Within PBE, a neutral N vacancy in AlN (space group F-43m) (54-atom cell) is found to have a M_tot per cell of 0.999 μ_B and a maximum spin magnetic moment on a single atom of 0.014 μ_B.
A neutral Sr-site vacancy in cubic SrTiO3 (35-atom simulation cell) was studied in vdW-DF-cx (remark: doubtful: the moment doesn't fit the electron count, so bands are partly filled on this k-mesh), where its M_tot per cell equals 1.786 μ_B and its maximum spin magnetic moment on a single atom equals 0.108 μ_B.
Bi substituting for Mo in WMoTe4 (space group P-3m1) (25% Bi) was studied in r2SCAN (remark: doubtful), where its M_tot per cell equals 0.126 μ_B and its maximum spin magnetic moment on a single atom equals 0.038 μ_B.
A neutral Si-site vacancy (site 1 of 2) in GeSi2N4 (space group P21/m) (28-atom simulation cell) was studied in PBEsol, where its M_tot per cell equals 4 μ_B and its maximum spin magnetic moment on a single atom equals 0.656 μ_B.
An O-for-N substitution (next to 1 Al and 3 Sc) in ScAlN2 (space group P3m1) (1-in-18 replacement) was studied in r2SCAN (remark: doubtful), where its M_tot per cell equals 0.481 μ_B and its maximum spin magnetic moment on a single atom equals 0.031 μ_B.
Within r2SCAN, a Sb-for-Sn substitution in SnSiO4 (space group C2221) (1-in-4 replacement) is found to have a M_tot per cell of 1 μ_B and a maximum spin magnetic moment on a single atom of 0.203 μ_B.
A neutral Cu interstitial in H6AlO4Cl (space group C2/c) (48-atom cell) was studied in PBE+U, where its M_tot per cell equals 1 μ_B and its maximum spin magnetic moment on a single atom equals 0.178 μ_B.
Within PBE, As substituting for Se in CaY2Te2Se2 (space group P2/m) (1 in 8) is found to have a M_tot per cell of 1 μ_B and a maximum spin magnetic moment on a single atom of 0.631 μ_B.
A Zr-for-Sc substitution in ScGa2AlO6 (space group R3) (1-in-4 replacement) was studied in WC (remark: doubtful), where its M_tot per cell equals 0.312 μ_B and its maximum spin magnetic moment on a single atom equals 0.067 μ_B.
Within r2SCAN, a Ga-for-Ge substitution (site 2 of 2) in HfZrGe2O8 (space group I-4) (25% Ga doping) is found to have a M_tot per cell of 1 μ_B and a maximum spin magnetic moment on a single atom of 0.116 μ_B.
Within PBE, a neutral Al-site vacancy (site 2 of 2) in Ga2AlN3 (space group P3m1) (36-atom simulation cell) is found to have a M_tot per cell of 3 μ_B and a maximum spin magnetic moment on a single atom of 0.466 μ_B.
Within LDA, a Rb-for-Cs substitution in Cs2CuF6 (space group Fm-3m) (25% Rb doping) is found to have a M_tot per cell of 2 μ_B and a maximum spin magnetic moment on a single atom of 0.491 μ_B.
A neutral Mo interstitial in WMoS4 (space group P-6m2) (24-atom simulation cell) was studied in B3LYP (remark: doubtful), where its M_tot per cell equals 0.500 μ_B and its maximum spin magnetic moment on a single atom equals 0.131 μ_B.
An Ag-for-Si substitution (site 1 of 2) in GeSi3O8 (space group Cmmm) (1-in-6 replacement) was studied in HSE06 (remark: doubtful), where its M_tot per cell equals 0.000 μ_B and its maximum spin magnetic moment on a single atom equals 0.000 μ_B.
A Te-for-Br substitution in a sheet of TiBr3 (4.17% Te doping) was studied in PBE, where its M_tot per cell equals 7 μ_B and its maximum spin magnetic moment on a single atom equals 0.767 μ_B.
A neutral Mg-site vacancy in MgZn2O3 (space group P63mc) (48-atom simulation cell) was studied in PBEsol (remark: doubtful: the moment doesn't fit the electron count, so bands are partly filled on this k-mesh), where its M_tot per cell equals 1.52 μ_B and its maximum spin magnetic moment on a single atom equals 0.322 μ_B.